{"formula": "Zn2GeSe2S2", "sg": "P-42m", "case": "superlattice period 2 + 2", "xc": "PET-MAD-S 1.6+D3(BJ) (machine-learned potential)", "bulk elastic modulus [GPa]": 46}
{"formula": "HfSTe", "case": "2D sheet, bilayer, 0° twist, S at the hollow site", "xc": "DFT-LDA", "WF [eV]": 5.50}
{"formula": "Y4AlInN6", "sg": "Pmmn", "case": "superlattice period 2 + 2", "xc": "DFT (PBE)", "average nearest-neighbor distance around Al (CN = 6) [Å]": 2.294}
{"formula": "MoWN2", "sg": "P3m1", "case": "superlattice period 2 + 2", "xc": "SevenNet-0 (machine-learned potential)", "polycrystalline shear modulus in the Voigt-Reuss-Hill approximation [GPa]": 108.7, "Hill Young's modulus E_H [GPa]": 296.1, "ω_max(Γ) of the simulation cell [cm-1]": 593.1}
{"formula": "platinum ditelluride", "case": "2D sheet", "xc": "DFT-LDA", "remark": "doubtful: it includes the strain energy of another functional's geometry", "formation energy [eV/atom]": -0.21}
{"formula": "IrPtCo2Si4", "sg": "Pm", "case": "superlattice period 1 + 1", "xc": "MACE-MPA-0 (machine-learned potential)", "formation energy [eV/atom]": -0.62}
{"formula": "TaTiB4", "sg": "P6/mmm", "case": "superlattice period 2 + 2", "xc": "DFT (PBEsol)", "V/N [Å³ per atom]": 8.7}
{"formula": "Ta2MoCo", "sg": "Fm-3m", "xc": "DFT (PBE)", "V/N [Å³ per atom]": 15.7}
{"formula": "YBiO2Cl2", "sg": "P21/m", "case": "4 + 4 superlattice", "xc": "DFT-LDA", "density ρ [g/cm³]": 6.555, "mean nearest-neighbour distance [Å]": 2.470, "cell parameter a [Å]": 6.976, "unit cell dimension b [Å]": 3.799, "unit-cell parameter c [Å]": 15.33, "conventional unit-cell parameter β [degrees]": 90.24}
{"formula": "PdRh", "sg": "Pmmm", "case": "superlattice period 3 + 3", "xc": "DFT (PBE)", "V/N [Å³ per atom]": 14.7}
{"formula": "HfZrTi2Si2Ge2", "sg": "Pm", "case": "superlattice period 1 + 1", "xc": "PET-OMAD-S (machine-learned potential)", "V/N [Å³ per atom]": 16.3}
{"formula": "InGaAl2AsP2Sb", "sg": "Pm", "case": "superlattice period 2 + 2", "xc": "PET-MAD-S 1.6 (machine-learned potential)", "V/N [Å³ per atom]": 24.4}
{"formula": "Ba2TiSnO6", "sg": "P4/mmm", "xc": "DFT (PBEsol)", "remark": "doubtful", "effective mass of electrons [m₀]": 0.65}
{"formula": "BaCaNCl", "sg": "R3m", "xc": "r2SCAN+rVV10", "remark": "doubtful", "harmonic mean of the directional hole effective masses [m₀]": 4.410}
{"formula": "CdHgZn2S2Se2", "sg": "P3m1", "case": "superlattice period 1 + 1", "xc": "r2SCAN meta-GGA", "V/N [Å³ per atom]": 24.2}
{"formula": "AgAu", "sg": "P4/mmm", "case": "superlattice period 1 + 1", "xc": "EAM (force field)", "V/N [Å³ per atom]": 16.8}
{"formula": "Cd2STe", "sg": "P3m1", "xc": "PET-MAD-S 1.6 (machine-learned potential)", "formation energy [eV/atom]": -0.65}
{"formula": "CaMgCd2Cl8", "sg": "P21/m", "case": "superlattice period 2 + 2", "xc": "PBE+D3(BJ)", "average nearest-neighbor distance around Mg (CN = 6) [Å]": 2.550, "average nearest-neighbor distance around Ca (CN = 6) [Å]": 2.706}
{"formula": "MnRuO3", "sg": "R3c", "xc": "r2SCAN meta-GGA", "remark": "doubtful", "N(E) within ~0.4 eV of E_F [states/eV per atom]": 0.401, "degree of spin polarisation around E_F [%]": 95.44, "largest single-site spin moment (m_max) [μB]": 3.358}
{"formula": "RuIr", "sg": "P4/mmm", "case": "superlattice period 1 + 1", "xc": "DFT (PBE)", "c-axis resistivity–mean free path product [10⁻¹⁶ Ω m²]": 4.142}
{"formula": "PtSSe", "case": "2D sheet, double layer, interlayer rotation 180°, Se–Se eclipsed across the interface", "xc": "HSE06 hybrid DFT", "remark": "doubtful", "E_vac − E_CBM [eV]": 5.09}
{"formula": "LuSbPNF2", "sg": "Pmm2", "case": "superlattice period 1 + 1", "xc": "PET-MAD-S 1.6 (machine-learned potential)", "V/N [Å³ per atom]": 16.1}
{"formula": "Fe2CoNiB4", "sg": "Pm", "case": "1 + 1 superlattice", "xc": "DFT (PBE)", "remark": "doubtful: the average over energy may be far from the value at the Fermi level itself, and can even change the other way", "degree of spin polarisation around E_F [%]": -37.60}
{"formula": "K4BrClI2", "sg": "Cm", "case": "superlattice period 1 + 1", "xc": "DFT-LDA", "effective mass of electrons [m₀]": 0.34}
{"formula": "platinum dioxide", "case": "2D sheet, 2L, θ = 0°, O aligned over a deeper O atom", "xc": "SevenNet-0+D3(BJ) (machine-learned potential)", "interlayer binding energy of the bilayer [J m-2]": 0.371}
{"formula": "In2Al2SSe3", "sg": "P3m1", "xc": "PET-OMat-S+D3(BJ) (machine-learned potential)", "polycrystalline shear modulus in the Voigt-Reuss-Hill approximation [GPa]": 17.53, "Hill Young's modulus E_H [GPa]": 44.64, "elastic modulus C11 [GPa]": 80.68, "elastic modulus C12 [GPa]": 25.80, "elastic modulus C13 [GPa]": 14.16, "elastic modulus C33 [GPa]": 43.20}
{"formula": "BiSbTe3", "case": "2D sheet, parallel-stacked bilayer, Te on top of Te", "xc": "DFT-LDA", "E_vac − E_CBM [eV]": 4.59}
{"formula": "InGaTe2", "case": "sheet, two layers, parallel, Te over a hollow", "xc": "PBE+D3(BJ)", "interlayer binding energy of the bilayer [J m-2]": 0.311}
{"formula": "Ga2SeS", "case": "sheet, two layers, turned 180°, Se over Ga", "xc": "PBE+D3(BJ)", "interlayer binding energy of the bilayer [J m-2]": 0.284}
{"formula": "B2AsSb", "sg": "R3m", "xc": "DFT-LDA", "harmonic mean of the directional hole effective masses [m₀]": 0.228}
{"formula": "NaLiNb2O6", "sg": "R3", "xc": "DFT-LDA", "remark": "doubtful: the result may have an error that comes from the set-up or the analysis", "effective mass of electrons [m₀]": 1.31}
{"formula": "K2CdPbPSb", "sg": "Pc", "case": "superlattice period 2 + 2", "xc": "PET-OMAD-S (machine-learned potential)", "bulk elastic modulus [GPa]": 20}